Computed values

harmonic transition-state theory on optB88-vdW//rev-vdW-DF2 gives the reaction Rh(CH2CHCHCH2)(Cp)* + O* → Rh(CH2CHCCH2)(Cp)* + OH* on Rh(211) (remark: the same calculation in rev-vdW-DF2 missed its lab check on barriers) a log10 of the forward rate constant in s⁻¹ (200 °C, per site at unit coverages) of -0.2, a log10 of the forward rate constant in s⁻¹ (300 °C, per site at unit coverages) of 2.0, a log10 of the forward rate constant in s⁻¹ (400 °C, per site at unit coverages) of 3.5 and a log10 of the backward rate constant in s⁻¹ (300 °C, per site at unit coverages) of -4.3.
RPBE//rev-vdW-DF2 predicts that the surface reaction Al(CH<sub>3</sub>)<sub>2</sub>ClF(ads) + RhF<sub>5</sub>(ads) → Rh(CH<sub>3</sub>)F<sub>5</sub>(ads) + Al(CH<sub>3</sub>)ClF(ads) on Al/Rh-terminated RhAl(110) (remark: only an estimate, as no saddle converged; further bonds break past the saddle) has an activation barrier from the separately adsorbed reactants of 1.06 eV.
RPA@PBEsol//r2SCAN+rVV10 predicts that SiMe3Cl adsorbed on TiN(111), with a full layer of NH in the places of the next N (coverage 1.08 per nm², intact) (remark: not checked against measurements; an idealized termination) has an adsorption energy (negative if bound) of -0.38 eV.
vdW-DF2 predicts that H2O adsorbed on bare ZrN(100) (coverage 0.73 per nm², intact) has a shortest bond from adsorbate O to surface Zr of 2.46 Å.
transition-state theory on r2SCAN+rVV10 predicts that an isolated Ru atom on W(110) with a (2×1) O superstructure (1/2 ML, triply coordinated hollow sites) (remark: this method missed its lab check on barriers; the adatom is metastable, as it's lower once it enters or rearranges the surface; a lower route may have been missed) has a rate per path of hopping in the second easiest direction (25 °C) of 7e-12 s⁻¹, a rate per path of hopping in the second easiest direction (100 °C) of 3.9e-07 s⁻¹, a rate per path of hopping in the second easiest direction (250 °C) of 0.10 s⁻¹ and a rate per path of hopping in the second easiest direction (400 °C) of 100 s⁻¹.
HSE06 on r2SCAN geometries gives an O atom (bonded to 2 In and 1 Ga; 3.56 Å from the defect) at interstitial H (charge +1; as a hydroxyl; nearest metals Ga at 2.4 Å, Zn at 2.6 Å, Ga at 2.6 Å, In at 2.7 Å and In at 2.7 Å) in amorphous InGaZnO<sub>4</sub> quenched at 270 K/ps (remark: such values missed their lab check; a learned potential made the glass) a quadrupole coupling C_Q of ¹⁷O of 5.06 MHz.
ωB97X-D3(BJ) predicts that gaseous Hf(NH2)(NMe2)2 (name: amidobis(dimethylamido)hafnium) has a Hirshfeld charge on the Hf atom of 0.52 e, a Hirshfeld charge on the amido ligand of -0.21 e, a Hirshfeld charge on each dimethylamido ligand of -0.16 e, a Hirshfeld spin population on the Hf atom of 0.93, a Hirshfeld spin population on the amido ligand of 0.02 and a Hirshfeld spin population on each dimethylamido ligand of 0.03.
PBE0-D3(BJ) predicts that the gas-phase reaction BMe2(OEt) → BHMe2 + MeCHO has a magnitude of the transition state's imaginary frequency of 245 cm-1, a C-H distance in the transition state (breaking bond) of 2.030 Å, a B-O distance in the transition state (breaking bond) of 1.914 Å and a B-H distance in the transition state (forming bond) of 1.235 Å.
HSE06 hybrid DFT predicts that As on N's site in β-Si3N4 (P63/m) (on the N site with 3 Si neighbours at a mean 1.74 Å, net spin 1 μB at charge -1 and 0 μB at charge -2, in a metastable form at charge -1) (remark: one charge is never the lowest (negative U); such values missed their lab check) has a relaxation energy (charge -1, from the geometry of charge -2) of 0.83 eV, a Huang Rhys factor (charge -1, from the geometry of charge -2) of 20, an effective phonon energy (charge -1, along the -1/-2 configuration coordinate) of 35 meV, a relaxation energy (charge -2, from the geometry of charge -1) of 0.99 eV, a Huang Rhys factor (charge -2, from the geometry of charge -1) of 22 and an effective phonon energy (charge -2, along the -1/-2 configuration coordinate) of 39 meV.
r2SCAN+rVV10//rev-vdW-DF2 gives solid Al(C9H22N3Si)(Me)2 (C9H22N3Si has SMILES [CH2-][Si](C)(C)C1N(C)CN(C)CN1C) (molecular crystal, space group P21/c, 4 formula units per primitive cell) (remark: the same calculation in rev-vdW-DF2 missed its lab check on differences between like compounds) a static sublimation energy (no vibrations) of 117.4 kJ/mol and a sublimation enthalpy at 298 K (estimated as the static energy minus 2RT) of 112.5 kJ/mol.
r2SCAN on HSE06 geometries gives N in an interstitial position in monoclinic zirconia (P2<sub>1</sub>/c, #14) (charge +2, spin 1/2, about C1 symmetry, nucleus: O with 1 N at 1.35 Å and 3 Zr at 2.24 to 2.46 Å, 1.35 Å from the atom with the most spin) (remark: in a test radical the isotropic part was over 25% off the all-electron value) an isotropic ¹⁷O hyperfine coupling a of -25.6 MHz and an axial ¹⁷O hyperfine coupling b (A∥ = a + 2b) of -26.4 MHz.
r2SCAN+rVV10 gives the reaction Ge (second layer) + Si (top layer) → Ge (top layer) + Si (second layer) (direct exchange between the top two layers; the two bonded atoms swap places directly, with no adatom or vacancy to help) on hydrogen-passivated silicon (001) 2×1 surface at −1.5% strain parallel to the surface (2.29 nm² cell) (remark: not checked against measurements) a reaction energy of 0.10 eV.
transition-state theory on PBE0-D3(BJ) gives the gas-phase reaction MoO(OtBu)4 → MoO(OH)(OtBu)3 + Me2C=CH2 (remark: not checked against measurements) a log10 of the high-pressure rate constant in s⁻¹ (200 °C) of -5.9, a log10 of the high-pressure rate constant in s⁻¹ (300 °C) of -2.5 and a log10 of the high-pressure rate constant in s⁻¹ (400 °C) of 0.0.
r2SCAN+rVV10 predicts that (2,4-dimethylpentadienyl)(ethylcyclopentadienyl)ruthenium adsorbed on bare Cu(111) (coverage 0.67 per nm², intact) has a shortest bond from adsorbate H to surface Cu of 2.19 Å, a largest change in Ru-C bond length on adsorption of 0.015 Å and a largest change in C-H bond length on adsorption of 0.012 Å.
ωB97X-D3(BJ) predicts that gaseous Zr(vinyl)(OMe)3⁻ (doublet, anion of: trimethoxo(vinyl)zirconium) (remark: the ion is at best metastable) has a Hirshfeld charge on the Zr atom of 0.53 e, a Hirshfeld charge on the vinyl ligand of -0.44 e, a least positive Hirshfeld charge on one methoxo ligand of -0.37 e, a most positive Hirshfeld charge on one methoxo ligand of -0.35 e, a Hirshfeld spin population on the Zr atom of 0.79 and a Hirshfeld spin population on the vinyl ligand of 0.09.
optB86b-vdW gives bilayer WSe<sub>2</sub> (0° twist, sliding from AbA BcB to AbA CaC) (under a vertical pressure of 0.5 GPa, sites lettered from the bottom, anions in capitals) (remark: not checked against measurements; sensitive to the choice of valence shells) a sliding barrier of 19.16 meV per unit cell, a sliding barrier per area of 2.036 meV/Å² and a peak interlayer shear stress of 540 MPa.
r2SCAN-D4//ωB97X-D3(BJ) predicts that the gas-phase dissociation SnMe3(Me-amd) → SnMe2(Me-amd) + CH3 (Me-amd: N,N'-dimethylacetamidinato) (remark: not checked against measurements) has a bond dissociation energy at 0 K of 2.56 eV.
BEEF-vdW + harmonic transition-state theory on rescaled rev-vdW-DF2 geometries and vibrations predicts that nitrogen diffusion from below toward the Ru(0001) surface (the most weakly bound atom of an adsorbed layer of 10.5 N atoms/nm² (6 per cell), with the others left on the surface, from its most stable site up to 2.15 Å deep to that on the surface) (remark: not checked against measurements) has a log10 of the rate constant in s⁻¹ (200 °C) of 0.1, a log10 of the rate constant in s⁻¹ (300 °C) of 2.4 and a log10 of the rate constant in s⁻¹ (400 °C) of 4.0.
LAK on r2SCAN geometries gives an O atom (of a hydroxyl; neighbours Ga at 2.08 Å (which has 6 O), Ga at 2.09 Å (6 O), In at 2.26 Å (4 O); H at 0.969 Å; 0.97 Å from the defect) at interstitial H (charge -1; as a hydroxyl; nearest metals Ga at 2.3 Å, Ga at 2.5 Å, In at 2.7 Å, Ga at 2.9 Å and In at 3.1 Å) in amorphous indium-gallium oxide (1:2 In:Ga) (remark: such values missed their lab check; a learned potential made the glass; metals trap two of the electrons, and in HSE06 such forms are almost never as stable as charge +1) a quadrupole coupling C_Q of ¹⁷O of -6.70 MHz and a field-gradient asymmetry η of 0.20.
r2SCAN on r2SCAN+rVV10 geometries gives a surface Si atom (bonded to 3 Si, and to C of the adsorbate; 0.3 Å below the adsorbate-free surface's top heavy atom) beside reacted acetylacetone (enol) (split into C5H7O (on Si) and OH (on Si)) on bare (100)-oriented silicon surface with asymmetric dimers in a primitive (2×2) pattern (coverage 0.85 per nm²) (remark: other products may be lower) a Bader charge of Si (ground state) of 0.56 e and a Bader charge of Si (with the core hole, counting its charge) of -0.56 e.
rev-vdW-DF2 gives a cluster of 3 ruthenium atoms on a bare (10-10)-oriented wurtzite ZnO substrate (lowest form found, unreacted with the surface) (remark: the same calculation in r2SCAN+rVV10 missed its lab check; the flat form isn't level) an energy per atom relative to the bulk metal of 3.01 eV and a binding energy per atom against free atoms (positive if bound) of 4.15 eV.
r2SCAN + T-matrix and Boltzmann transport predicts that a Cl substitutional in carbon (C) (Fd-3m, #227) (charge +2, 1 unpaired electron, no free-carrier scattering, 1e20 defects/cm³) (remark: this method missed its lab check on dopants that give free carriers; leaves out scattering by the defect's spin or reorientation) has a mean phonon-defect scattering rate (4 THz) of 1.3 ns⁻¹, a mean phonon-defect scattering rate (6 THz) of 15 ns⁻¹, a mean phonon-defect scattering rate (8 THz) of 280 ns⁻¹, a mean phonon-defect scattering rate (12 THz) of 200 ns⁻¹, a mean phonon-defect scattering rate (16 THz) of 140 ns⁻¹ and a mean phonon-defect scattering rate (24 THz) of 140 ns⁻¹.
scalar-relativistic LDA predicts that a pair of neutral Nb and Hf atoms in vacuum (lowest electronic state found, head-on collision, by centre-of-mass energy) (remark: not checked against measurements; lacks spin-orbit coupling, which matters here) has a distance of closest approach (at 1 eV) of 1.690 Å, a distance of closest approach (at 3 eV) of 1.645 Å, a distance of closest approach (at 10 eV) of 1.534 Å, a distance of closest approach (at 30 eV) of 1.372 Å and a distance of closest approach (at 100 eV) of 1.146 Å.
RPBE//rev-vdW-DF2 gives the reaction cyclo[C(CH3)(SiH)CHCHCHCH]* → (MeCp)* + SiH* on Sc/Si-terminated ScSi(010) (axes c < a < b) (remark: the program warned about an electronic state) an activation barrier from the adsorbed reactant of 0.28 eV.
HISS gives Au in an interstitial position in quartz (silica) (P3<sub>2</sub>21, #154) (net spin 1 μB at charge +2 and 0 μB at charge +1) (remark: such values missed their lab check) a relaxation energy (charge +2, from the geometry of charge +1) of 1.14 eV, a Huang Rhys factor (charge +2, from the geometry of charge +1) of 32, an effective phonon energy (charge +2, along the +2/+1 configuration coordinate) of 28 meV, a relaxation energy (charge +1, from the geometry of charge +2) of 1.25 eV, a Huang Rhys factor (charge +1, from the geometry of charge +2) of 38 and an effective phonon energy (charge +1, along the +2/+1 configuration coordinate) of 26 meV.
rev-vdW-DF2 gives N_Cl in free-standing monolayer β-ZrNCl (remark: such values missed their lab check) a transition level above valence band (+2/+1) of -0.24 eV, a transition level below conduction band (+2/+1) of 2.15 eV, a transition level relative to the vacuum level (+2/+1) of -7.12 eV, a transition level above valence band (+1/0) of 0.68 eV, a transition level below conduction band (+1/0) of 1.23 eV and a transition level relative to the vacuum level (+1/0) of -6.20 eV.
r2SCAN + defect scattering theory gives off-center F_Mo in molybdenum disilicide (MoSi<sub>2</sub>) (I4/mmm, #139) (remark: not checked against measurements; only the initial slope, as a whole at.% may add far less) a residual resistivity in the dilute limit (averaged over directions) of 79.1 μΩ cm per at.%, a residual resistivity in the dilute limit (along a) of 108 μΩ cm per at.% and a residual resistivity in the dilute limit (along c) of 21.3 μΩ cm per at.%.
r2SCAN meta-GGA gives 12.5% Ce-substituted polar orthorhombic HfO<sub>2</sub> (space group Pca21), clustered dopant configuration (stress-free, Hf28Ce4O64 cell, lowest unconstrained path found for polarization reversal in 32 formula units) (remark: not checked against measurements; its saddle is one of uniform reversal) a switching barrier of 50.4 meV per formula unit.
ωB97M-V/SMD//B3LYP-D4 with 12 explicit outer waters predicts that aqueous [Ga(OH)4]⁻ (tetrahedral, singlet) has a mean total intrinsic atomic orbital charge on the outer waters of -0.34 e.
scalar-relativistic MP2 gives a pair of neutral C and K atoms in vacuum (lowest electronic state found, relative to the separate atoms) (remark: not checked against measurements) an interaction energy (1.4 Å apart) of 5.339 eV, an interaction energy (1.5 Å apart) of 3.773 eV, an interaction energy (1.6 Å apart) of 2.621 eV, an interaction energy (1.8 Å apart) of 0.639 eV, an interaction energy (2 Å apart) of -0.979 eV and an interaction energy (2.2 Å apart) of -1.778 eV.
LAK on r2SCAN geometries predicts that an O atom (bonded to 2 In and 2 Zn; 3.77 Å from the defect) at interstitial H (charge -1; as a hydroxyl; nearest metals In at 2.5 Å, In at 2.6 Å, Zn at 2.6 Å, Zn at 2.7 Å and In at 2.9 Å) in amorphous phase of In-Ga-Zn-O with 5:1:6 cation stoichiometry (remark: such values missed their lab check; a learned potential made the glass; it may ionize in a larger cell; metals trap two of the electrons, and in HSE06 such forms are almost never as stable as charge +1; includes a lasting rearrangement of the glass) has a quadrupole coupling C_Q of ¹⁷O of 2.89 MHz.
HSE06 on r2SCAN+rVV10 geometries gives Y in place of Hf at the 180° domain wall on (010) in polar orthorhombic (Pca21) Hf0.5Zr0.5O2 (with the tetragonal pattern kept and the polar layers in register, cations ordered in planes that alternate along c, at -2% biaxial strain across the polar axis, charge -1, defect at (0, 0, 0) of the non-polar parent's cell, one defect per 53 Å² of wall, wall moving with oxygen staying in its cation tetrahedron) (remark: not checked against measurements) a barrier for the same area of wall without the defect of 0.098 eV.